LiCa₂PdN (P4/mmm) | HSE | calculated energy band gap: 0.00 eV
Dy₅Au₂Bi (I4/mcm) | r²SCAN | ρλ product along the least favorable axis: 29.3 ×10⁻¹⁶ Ω m²
ScMn₂BC (Cmcm) | r²SCAN | incompressibility: 170 GPa
D022-ScAl3 (I4/mmm) | r²SCAN | Fermi-level density of states: 0.47 per eV per atom
La₈P₃Se₄S (R3̄m) | r2SCAN+rVV10 | shear elastic modulus: 43.1 GPa | elastic modulus (E): 109 GPa | Poisson coefficient: 0.27 | crystallographic density D_x: 5.84 g/cm3 | bulk modulus (K): 77.3 GPa | A_U: 1.6
K₂Fe₂(SO₄)₃ (P2₁2₁2₁) | r2SCAN+U | heat of formation: -1.83 eV atom⁻¹
RbTiP₂O₇ (P2₁/c) | r2SCAN+U | magnetic moment: 0.09 Bohr magnetons per atom
RbTlFe₂Br₈ (P1̄) | HSE | maximum absolute site-projected moment within Fe spheres: 3.93 μ_B | maximum absolute site-projected moment within Br spheres: 0.14 μ_B